* CrOCl (space group Pmmn), neutral O vacancy, 24-atom cell: DFT-HSE06 computed widest DOS gap near the Fermi level E$_F$ 1.685 eV, computed energy gap between occupied and unoccupied states 1.685 eV, total spin magnetic moment of the cell 24 μB, maximum atom-resolved spin moment 2.928 μB; vs measured: undoped CrOCl (Pmmn): band gap 3.2 eV
* Cd$_3$HgZn$_2$S$_6$ (cadmium mercury zinc sulfide) (space group Cm), In replacing Cd (site 2 of 3), substituted fraction x = 1/9: DFT-PBE energy of substitution 0.73 eV
* TaMnGe$_4$ (tantalum manganese germanide) (space group C2/m): DFT-PBEsol enthalpy of formation -0.13 eV atom⁻¹
* NbTaCN (space group P-6), P replacing C, with 16.7% phosphorus: DFT-PBEsol density of states within about 0.4 eV of the Fermi energy 0.326 states/eV per atom
* α-PbO2-type germanium oxide, (0 0 1)-oriented surface, 4.8 Å thick layer: HSE06@PBE VBM depth below vacuum 9.62 eV
* Si3HfO8 (space group Pmmm): DFT-PBE computed band gap 1.72 eV
* LiGaS2, (11-20) film, about 8 Å thick (on the ordered crystal's own axes): DFT-PBEsol a 6.429 Å, lattice parameter b 6.566 Å, average nearest-neighbor distance ⟨d$_{NN}$⟩ 2.230 Å, out-of-plane distance between the outermost atoms 6.540 Å
* B20 manganese silicide (space group P2$_1$3): DFT-PBEsol density of states within about 0.4 eV of the Fermi energy 0.764 states/eV per atom, DOS spin polarization near E$_F$ -22.26 %, maximum atom-resolved spin moment 0.963 μB; vs measured: ordered moment 0.4 μB (cubic B20, for Mn, helimagnetic ordered state)
* cubic Laves phase Zn$_2$Hf, Zr replacing Hf, substituted fraction x = 1/8: DFT-PBEsol density of states within about 0.4 eV of the Fermi energy 0.912 states/eV per atom
* cubic argentous oxide (space group Pn-3m), (1 1 1)-oriented surface, 10.9 Å thick layer: PBE+D3(BJ) (remark: doubtful: it includes the strain energy of another functional's geometry) surface energy per unit area 0.74 J m-2
* Al$_4$P$_2$AsSb (space group Cm), (0 1 0)-oriented surface, 6.1 Å thick layer: DFT-PBE VBM depth below vacuum 5.27 eV
* VTiSi$_4$ (vanadium titanium silicide) (space group C2/m): DFT-PBEsol mean atomic volume 13.3 Å³ per atom
* wurtzite AlP (space group P63mc), (10-10) surface, 13.4 Å film: DFT-r2SCAN surface energy per unit area 0.93 J m-2
* InGaZnO4 (space group R3m), (11-20) surface, 5.0 Å film: DFT-PBEsol electron affinity χ 4.68 eV
* ZrSiO4 (space group I41/amd), (110) surface, 9.4 Å film: DFT-PBE (remark: doubtful: it includes the strain energy of another functional's geometry) surface energy per unit area 1.08 J m-2
* CoCuSi$_2$ (cobalt copper silicide), slab cut parallel to the (010) plane, thickness t ≈ 11 Å (ordered-cell indices), Ag substitution at the outermost Cu sites: DFT-PBE density of states within about 0.2 eV of the Fermi energy 0.448 states/eV per atom